Calculated properties

BEEF-vdW predicts that MnB₂ [P6/mmm, hexagonal] (remark: not the ground state) has a formation energy of -0.31 eV/atom. Experiment gives it a formation enthalpy of -94.14 kJ/mol (298 K). PET-OMat-S (machine-learned potential) gives AlTiZrHfN [Amm2, orthorhombic] (1/1 superlattice) a formation energy of -0.99 eV/atom. PET-OMat-S+D3(BJ) (machine-learned potential) gives TiBr₂I₂ [Cmmm, orthorhombic] a formation energy of -1.20 eV/atom. rVV10 predicts that CoScBC [Pmm2, orthorhombic] (2/2 superlattice) (remark: doubtful: it includes the strain energy of another functional's geometry) has a formation energy of -0.30 eV/atom. r2SCAN gives Ni₄Si [I4/m, tetragonal] (remark: doubtful: it includes the strain energy of another functional's geometry) a formation energy of -0.30 eV/atom. rev-vdW-DF2 predicts that Ti₂ZrHfSe₂Te₆ [Pm, monoclinic] (2/2 superlattice) has a formation energy of -0.89 eV/atom. MACE-MPA-0 (machine-learned potential) gives Ba2ZrNbO6 [Pmma] (2 + 2 superlattice) a formation energy of -3.14 eV/atom. PBEsol predicts that CuNi₃ [Imm2, orthorhombic] has a formation energy of 0.04 eV/atom. LAK gives V₂Ta₂GeSi [P4mm, tetragonal] (remark: doubtful: it includes the strain energy of another functional's geometry) a formation energy of -0.50 eV/atom. PBEsol+D3 predicts that AuCuRb₂C₄ [P4/mmm, tetragonal] (3/3 superlattice) has a formation energy of 0.46 eV/atom. HSE06 predicts that Pd₅Ta [C2/m, monoclinic] has a formation energy of -0.52 eV/atom. PBEsol gives alpha-AlAgO₂ a formation energy of -2.02 eV/atom. vdW-DF3-opt1 gives Ir₄WV [P2/m, monoclinic] (1/1 superlattice) (remark: doubtful: it includes the strain energy of another functional's geometry) a formation energy of -0.32 eV/atom. r2SCAN-L gives Ni₂MnTa [I4/mmm, tetragonal] a formation energy of -0.22 eV/atom. r2SCAN gives Pd₂Ni₂Si [Cmm2, orthorhombic] (2/2 superlattice) a formation energy of -0.27 eV/atom. PBEsol predicts that ZnNi₂IrHf₄ [R3̄m, rhombohedral] has a formation energy of -0.54 eV/atom. RPA@r2SCAN gives SbP₅ [Cm, monoclinic] (remark: doubtful: it includes the strain energy of another functional's geometry) a formation energy of 0.13 eV/atom. MACE-MPA-0 (machine-learned potential) gives Nb4Co4InGa [Pmc21] (2 + 2 superlattice) a formation energy of -0.19 eV/atom. r2SCAN gives PtIrCe₂Si₂ [Imm2, orthorhombic] (1/1 superlattice) a formation energy of -1.09 eV/atom. PBEsol gives HfZrCdC [Amm2] (1 + 1 superlattice) a formation energy of -0.65 eV/atom. SevenNet-0 (machine-learned potential) gives Ga₂Sc [P6/mmm, hexagonal] a formation energy of -0.57 eV/atom. r2SCAN predicts that Au₃Ag₃In₂Sb₂ [Pmm2, orthorhombic] (1/1 superlattice) has a formation energy of -0.03 eV/atom. OFR2 gives C15 Co₂Nb [Fd3̄m, cubic] (remark: doubtful: it includes the strain energy of another functional's geometry) a formation energy of -0.16 eV/atom. Experiment gives it a formation enthalpy of -13.7 kcal/mol (298 K). TPSS predicts that In₂CaSrBaSb₄ [Cm, monoclinic] (1/1 superlattice) (remark: doubtful: it includes the strain energy of another functional's geometry) has a formation energy of -0.73 eV/atom. PET-OMat-S (machine-learned potential) gives GaAlIr₂Fe₂Ti₂ [P4̄m2, tetragonal] (2/2 superlattice) a formation energy of -0.71 eV/atom. rev-vdW-DF2 predicts that Sn₂Hf₂S₂Se₅Te [P3m1, trigonal] (2/2 superlattice) has a formation energy of -0.84 eV/atom. RPA@PBEsol predicts that AuCuPtTi [I4̄m2, tetragonal] (remark: doubtful: it includes the strain energy of another functional's geometry) has a formation energy of -0.47 eV/atom. LAK predicts that marcasite-type RuN₂ (remark: doubtful: it includes the strain energy of another functional's geometry) has a formation energy of 0.23 eV/atom. PET-OMat-S (machine-learned potential) gives Ti4MnCr [Cmmm] (1 + 1 superlattice) a formation energy of -0.08 eV/atom. r2SCAN predicts that CdKRbO₂ [I4mm, tetragonal] has a formation energy of -1.22 eV/atom. PBEsol predicts that Cd2Ga2O5 [R3m] has a formation energy of -1.43 eV/atom. WC gives Y₂N [P6₃mc, hexagonal] (remark: doubtful: it includes the strain energy of another functional's geometry) a formation energy of -1.34 eV/atom.